First-principles data

formula  space group  system  theory  remark  result
Mn on an Al site at the Σ7 (321)[-111] symmetric tilt grain boundary of CsCl-structured NiAl  -  Al-site substitution at the loosest site, GB area per solute 0.92 nm²  r2SCAN  not checked against measurements  energy change on moving the solute from a substitutional site in bulk NiAl to the segregation site -0.22 eV
an O vacancy with added H near the interface of SiO2 on the polar faces of 4H-SiC  -  3.1 Å into the amorphous SiO2 from interface 1, the Si face, (0001), of 4H-SiC against SiO2  HISS  one site in one model; the same calculation in HSE06 missed its lab check  (+1/0) charge transition level above the VBM of 4H-SiC 2.93 eV
a-GaZnO (Ga:Zn = 2:1)  -  Zn atom (bonded to 4 O at 1.93 to 2.04 Å), quenched, defect-free, sample ID 8  HSE06 on r²SCAN geometries  such values missed their lab check; a learned potential made the glass  nuclear quadrupole coupling constant C_Q of ⁶⁷Zn -20.5 MHz
amorphous In-Ga-Zn oxide (In:Ga:Zn = 4:1:1)  -  O atom (neighbours In at 2.12 Å (which has 6 O), In at 2.15 Å (4 O), In at 2.22 Å (6 O), In at 2.33 Å (5 O); 2.38 Å from the defect) at an O vacancy (charge 0; the missing O was bonded to 4 In; nearest metals In at 1.6 Å, In at 1.9 Å, In at 2.0 Å, In at 2.7 Å and In at 3.6 Å), 1 eV broadening, energy scale calibrated to ZnO's measured peak  r²SCAN with half a core hole  such values missed their lab check; a learned potential made the glass  O K-edge XANES onset energy at σ = 0.25 Mb 530.55 eV; O K-edge absorption centroid position in the 528–548 eV window 538.25 eV; X-ray absorption peak energy E_p (O K edge, 1st of 2 peaks) 533.2 eV; O K-edge XAS peak position (peak 2 of 2) 539.2 eV
a-GaZnO (Ga:Zn = 1:2)  -  Ga atom (bonded to 4 O; 2.46 Å from the defect) at an O vacancy holding two H (charge +2; as one H on metal and a hydroxyl; the missing O was bonded to 2 Ga and 1 Zn; nearest metals Ga at 1.9 Å, Ga at 1.9 Å, Ga at 2.9 Å, Zn at 3.0 Å and Zn at 3.3 Å)  HSE06 on r²SCAN geometries  such values missed their lab check; a learned potential made the glass  nuclear quadrupole coupling constant C_Q of ⁷¹Ga -12.8 MHz
Mo₃Al  Pm-3n, No. 223  vacancy-mediated copper diffusion, occupying the Mo lattice site, associated with a missing Mo atom  r2SCAN  this method missed its lab check; an upper bound  E_a for diffusion at constant c_v 2.44 eV
fluorinated monoclinic HfO2(-111), with 18.3 F per nm²  -  surface Hf atom (bonded to 3 O and 4 F, and to S of the adsorbate; 2.1 Å below the adsorbate-free surface's top heavy atom) beside intact adsorbed MeSH, coverage 0.76 per nm²  HSE06 ΔSCF on r²SCAN+rVV10 geometries  its lab check passed, but had no case like this; the surface is metastable, as it has a lower form; a bond of the surface opens; less sure for a transition metal in a compound  ΔE_B(Hf 4f7/2) relative to the substrate line 0.91 eV
the reaction Si3H8* → SiH3SiH2SiH2* + H* on Si-terminated C54-TiSi2(111) precovered with 4.4 CH3CH(CH3)O per nm²  -  1.36 nm² cell  r²SCAN+rVV10//rev-vdW-DF2  the same calculation in rev-vdW-DF2 missed its lab check on clean surfaces' barriers; the surface itself rearranges; the layer rearranges into a lower form than its reference; an adsorbed state may be short-lived; it may split as it lands; the layer has a lower arrangement that the search missed; the saddle has no imaginary mode on a rigid slab; counts from the reactant's rearranged layer; the top may be too high, as its layer is in a higher form than the reactant's; the search may have missed a lower arrangement of the layer; the barrier may be too low, as DFT didn't follow the whole path  forward activation barrier from the adsorbed reactant 1.85 eV
amorphous 2:1:1 indium-gallium-zinc oxide  -  Zn atom (neighbours O at 1.94, 2.06 and 2.13 Å; H at 1.61 Å; nearest metal Zn at 2.83 Å; 1.61 Å from the defect) at an O vacancy with one H 2.1 Å away (charge -1; as H on metal; the missing O was bonded to 2 Ga and 1 Zn; the metals nearest to the vacant site are Ga at 1.6 Å, Zn at 1.9 Å, Ga at 1.9 Å, Ga at 2.7 Å and Zn at 3.4 Å)  HSE06 ΔSCF on r²SCAN geometries  not checked against measurements; a learned potential made the glass; it may ionize in a larger cell; metals trap two of the electrons, and in HSE06 such forms are almost never as stable as charge +1; without the cell's charged background, about 0.2 eV higher per unit of positive charge  ΔBE(Zn 2p) relative to the Zn mean in the defect-free film 0.39 eV
vacancy-compensated Nd-doped ZrO₂ in the antipolar Pbca structure, 6.25% Nd on cation sites, 1.56% V_O on O sites  -  coherent with the (111) plane of the polar phase at 0% biaxial strain, in its own most stable orientation, one SQS supercell (Zr₃₀Nd₂O₆₃)  PBEsol  not checked against measurements; 4f levels left out  calculated electronic band gap (counting any defect levels) 3.46 eV
gallium nitride  -  (Mn_Ga–As_N) defect complex, charge -1, spin 5/2, about C3v symmetry, nucleus: N with 4 Ga at 1.96 to 1.99 Å, 2.68 Å from the atom with the most spin  HSE06  -  ¹⁴N isotropic hyperfine coupling constant 5.09 MHz; dipolar hyperfine coupling T of ¹⁴N (A∥ = A_iso + 2T) 0.39 MHz; C_Q(¹⁴N) 0.11 MHz; η_Q 0.00; ∫(ρ↑ − ρ↓) dV over the atom's Voronoi cell 0.044 electrons; l = 0 projected spin population in the atom's PAW sphere 0.008 electrons
amorphous 5:1:3 indium-gallium-zinc oxide  -  O atom (bonded to 2 In and 1 Ga; 3.46 Å from the defect) at an O vacancy with one H 2.4 Å away (charge -1; as H on metal; the missing O was bonded to 2 In, 1 Ga and 1 Zn; the metals nearest to the vacant site are In at 1.5 Å, In at 1.8 Å, Zn at 2.6 Å, Ga at 2.9 Å and Zn at 3.7 Å)  HSE06 on r²SCAN geometries  such values missed their lab check; a learned potential made the glass; it may ionize in a larger cell; metals trap two of the electrons, and in HSE06 such forms are almost never as stable as charge +1  ¹⁷O C_Q 5.76 MHz